Calculated properties

- Ru (0001) surface, no adsorbates, etch step XeF2(g) → F (on 3 Ru) + XeF (on 2 Ru) (XeF2 breaking its Xe-F bond), surface area of 1.01 nm² per cell: rev-vdW-DF2//r2SCAN+rVV10 (remark: not checked against measurements) ΔE from the separated reactants to the product -2.47 eV
- Cu2O(100) with 5.6 bridging OH per nm² (a model of copper's native oxide), reaction Ru(EtCp)2 → C14H17Ru* + H* (by C-H scission, and then H2O leaves to the gas; Ru(EtCp)2 = bis(ethylcyclopentadienyl)ruthenium) at a full inhibitor layer of (dimethylamino)trimethylsilane (bound by SiMe3(NMe2) + H* → SiC3H9* + C2H7N; 2.8 per nm²), 1.43 nm² cell: rev-vdW-DF2//r2SCAN+rVV10 (remark: not checked against measurements; a surface atom is drawn up, over an unknown barrier) ΔE, separated reactants → adsorbed products 1.74 eV, overall reaction energy, separated reactants to separated products 2.99 eV
- reaction Rh(cyclo[CH2CH2CHCHCH2CHCHCH])(acac)* → Rh(acac)* + cyclo[CH2CH2CHCHCH2CHCHCH]* on Rh(111), acac: acetylacetonate: r2SCAN+rVV10//rev-vdW-DF2 (remark: this method puts whole depositions too far uphill; the slab's lower magnetic state isn't used) ΔE of reaction with adsorbates at infinite separation 0.54 eV
- Si(001)-(2×1)-H surface, reaction H(g) + H* → H2(g) (abstraction by a radical) at a surface Si atom, A = 2.36 nm² per surface cell: RPBE//r2SCAN+rVV10 (remark: not checked against measurements) reaction energy ΔE, separated reactants → separated products -1.22 eV, energy change from separated reactants to products still adsorbed on the surface -1.22 eV, product desorption energy 0.00 eV